formula; space group; system; theory; remark; result
ordered CaHf0.75Zr0.25S3; Pm, monoclinic; -; DFT (PBEsol); -; "calculated widest band gap in the vicinity of the Fermi level 0.443 eV; calculated E_LUMO − E_HOMO 0.443 eV"
tetradymite-type Sb2SeTe2; R-3m, rhombohedral; neutral point defect V_Se, referenced to the elemental phases, 35 atoms per supercell, biaxial ε∥ = +2% in (0001); PBE+D3; doubtful: it includes the strain energy of another functional's geometry; E_f 1.9 eV
SnPb3Se4; Pm-3m, cubic; -; DFT (PBEsol); doubtful: it includes the strain energy of another functional's geometry; excess enthalpy over a mechanical mixture of Fm-3m PbSe and Fm-3m SnSe 5.683 meV atom⁻¹
GaAlP2; P3m1; Se substituting for P (next to 3 Al and 1 Ga), 1 in 18; DFT (PBEsol); -; "cell parameter a 3.856 Å; cell length c 6.356 Å; mean distance between the dopant and its 4 nearest neighbours 2.520 Å; volume change per atom 0.877 %"
Co4Pd3(100) surface; C2/m, monoclinic; 10.4 Å slab; DFT (PBEsol); -; "average DOS within approximately ±0.2 eV of the Fermi level 1.074 states/eV per atom; spin polarisation near the Fermi level -70.85 %; maximum atom-resolved spin moment 1.926 μ_B"
RhNiAs(100) surface; P4/nmm, tetragonal; 5.3 Å slab; DFT (PBE); doubtful; average DOS within approximately ±0.2 eV of the Fermi level 0.669 states/eV per atom
InGaAlP3; P3m1; (11-20) surface, 4.0 Å film; WC; -; electron affinity (EA) 3.7 eV
zircon DyVO4; -; -; DFT (PBEsol); -; magnetization M 0.8 Bohr magnetons per atom
RuIr(110) surface; P4/mmm, tetragonal; 5.7 Å slab; DFT (LDA); doubtful: it includes the strain energy of another functional's geometry; surface energy γ 3.9 J m-2
ordered In0.5Al0.5GaO3; R3, rhombohedral; -; SevenNet-l3i5 (machine-learned potential); -; "G_VRH 81.24 GPa; isotropic Young's modulus in the Voigt–Reuss–Hill (VRH) scheme 212.9 GPa; second-order elastic constant C11 332.4 GPa; second-order elastic constant C12 153.6 GPa; second-order elastic constant C13 107.3 GPa; second-order elastic constant C33 294.0 GPa"
rock-salt YSb; Fm-3m; Sn substituting for Sb, 25% Sn; DFT (PBEsol); -; "cell parameter a 6.121 Å; mean distance between the dopant and its 6 nearest neighbours 3.061 Å; volume change per atom 0.151 %"
Ca3NiTiO6; R-3c, rhombohedral; -; CHGNet 0.3.0 (machine-learned potential); -; volume 12 Å^3/atom
rock-salt LaP; Fm-3m; -; AM05; -; average DOS within approximately ±0.4 eV of the Fermi level 0.162 states/eV per atom
ordered In0.5Ga0.5As0.5P0.5(010) surface; Pmc21, orthorhombic; 14.3 Å slab; HSE06@PBE; -; electron affinity (EA) 3.9 eV
Ga3BNP3; Amm2, orthorhombic; -; MACE-MPA-0 (machine-learned potential); -; Debye characteristic temperature from elastic data 384.2 K
ZrSiN2O; Cc, monoclinic; -; DFT (PBEsol); -; "ε∞ (isotropic average) 4.402; n_avg (long-wavelength limit, mean over directions) 2.098"
Pb3SSeTe(11-20) surface; P3m1, trigonal; 6.6 Å slab; DFT (PBE); -; electron affinity (EA) 3.9 eV
Co2HfSi2; I4/mmm; (100) surface, 7.4 Å film; DFT (PBE); -; surface energy γ 2.7 J m-2
NbS(11-20) surface; P-6m2, hexagonal; 8.2 Å slab; PET-OMat-S (machine-learned potential); -; surface energy γ 1.1 J m-2
alpha-PtO2; P-3m1; sheet, 4 layers; rev-vdW-DF2; -; ionisation energy 7.2 eV
ordered W0.5Mo0.5S1.5Se0.5; P3m1, trigonal; neutral point defect S_Se, supercell size: 24 atoms, reference: pure elements; DFT (PBE); doubtful: it includes the strain energy of another functional's geometry; E_f -0.4 eV
Al3GaNAs3; Cm; -; DFT (PBE); -; effective mass of electrons 0.12 m₀
InAl2GaO6; R3; -; DFT (r2SCAN); -; bulk modulus 218 GPa
LiPd2Sn; Fm-3m, cubic; point defect Fe_Pd, sublattice concentration 1/16; PET-OMat-S (machine-learned potential); -; substitution energy 1.7 eV